FeSiAl (I4mm, no. 107) was studied in WC, where its net moment equals 0.30 μB per atom.
Within mBEEF, ZnCoSr2O2Te2 (P3m1, no. 156) is found to have a net moment of 0.37 μB per atom.
Within r2SCAN meta-GGA, Fe3Pb2 (R-3m) is found to have a net moment of 1.46 μB per atom.
Within optB86b-vdW, MnFe2 (Immm, no. 71) (remark: not the ground state; doubtful) is found to have a net moment of 0.58 μB per atom.
Within WC, tetragonal CoBaS2 is found to have a net moment of 0.44 μB per atom.
Within LDA (VWN), Pd4Co5 (I4/mmm) (spins ferromagnetic) is found to have a net moment of 1.12 μB per atom.
Within PBEsol+U, CuV2O6 (P-1) (-0.8% biaxial strain in the (001) plane) is found to have a net moment of 0.11 μB per atom.
Al2Co4WTa (P4/mmm, no. 123) was studied in DFT-LDA, where its net moment equals 0.38 μB per atom.
CrRb3Te4 (I-43m, no. 217) (-0.5% biaxial strain in the (001) plane) was studied in HSE12s, where its net moment equals 0.12 μB per atom.
Within HSE06 hybrid DFT, γ-nickel orthosilicate (-1.5% uniaxial strain along [111], other dimensions held) is found to have a net moment of 0.57 μB per atom.
Within r2SCAN+SOC, uranium arsenide (UAs) (P63/mmc, no. 194) (started as wurtzite) is found to have a net moment of 1.40 μB per atom.
Within rVV10, FeHfH (Pmma, no. 51) is found to have a net moment of 0.32 μB per atom.
Within r2SCAN meta-GGA, VPtGa (Cmcm) (-3% uniaxial strain along [010]) is found to have a net moment of 0.00 μB per atom.
NbMn8Co3 (P3m1) was studied in DFT-LDA, where its net moment equals 0.25 μB per atom.
BaNiS2O8 (R-3) was studied in MS0, where its net moment equals 0.17 μB per atom.
GaMnPd2 (Fm-3m, no. 225) (at 5 GPa) was studied in DFT (PBEsol), where its net moment equals 1.02 μB per atom.
Sn2MnMo3C2 (P3m1, no. 156) (on the lattice of Mo3MnGa2C2) was studied in BEEF-vdW, where its net moment equals 0.13 μB per atom.
Within DFT (PBEsol), VFe2Pt2 (C2/m) (-1% uniaxial strain along [010]) (remark: doubtful) is found to have a net moment of 0.90 μB per atom.
MnCaPH (P63mc, no. 186) was studied in DFT (PBEsol) (remark: not the ground state), where its net moment equals 0.89 μB per atom.
Within DFT (PBEsol), HfZrV2C2N2 (C2/m) (remark: doubtful) is found to have a net moment of 0.01 μB per atom.
MnHgNa2Cl6 (R3, no. 146) (spins alternating (10-11) planes) was studied in r2SCAN meta-GGA, where its net moment equals 0.00 μB per atom.
Within SCAN+rVV10, CoIr4Zn (P4/mmm) (on the lattice of CoPt4Zn) is found to have a net moment of 0.32 μB per atom.
Within r2SCAN meta-GGA, GaCe (Pm-3m, no. 221) is found to have a net moment of 0.46 μB per atom.
GaNiSi2O6 (R3, no. 146) (R3 order with 50% unlike pairs) was studied in vdW-DF2, where its net moment equals 0.18 μB per atom.
Within DFT (PBEsol), Ni2CoFe (I4/mmm, no. 139) (+2.4% biaxial strain in the (001) plane, other dimensions held) is found to have a net moment of 1.45 μB per atom.
GaCrCo2O6 (R3, no. 146) was studied in HSE03, where its net moment equals 0.30 μB per atom.
ScCuRbF6 (P312, no. 149) was studied in DFT (PBEsol), where its net moment equals 0.11 μB per atom.
Within WC, TiVCr2N4 (Pmm2) (at 4.5 GPa) (remark: doubtful) is found to have a net moment of 0.43 μB per atom.
Within DFT-LDA, Fe2Ga2Te5 (P-3m1) (remark: not the ground state) is found to have a net moment of 0.31 μB per atom.
Ca3IrO6 (Fm-3m) was studied in PBEsol+SOC, where its net moment equals 0.00 μB per atom.
Within r2SCAN-L, Hf2MoCoIr2Si3 (Amm2) is found to have a net moment of 0.12 μB per atom.
Within MS-PBEl, RuF2Cl2 (Cmmm, no. 65) (on the lattice of RuF2Br2) is found to have a net moment of 0.40 μB per atom.